DFT results

We ran r²SCAN+rVV10 on the (110) Sc4FeGa3 surface [P4/mmm] (9.1 Å film) and found that its net magnetic moment μ is 0.30 μB/atom. We ran GAM on the (11-20) BaIrSbO6 surface [P312] (10.6 Å film) and found that its net magnetic moment μ is 0.11 μB/atom.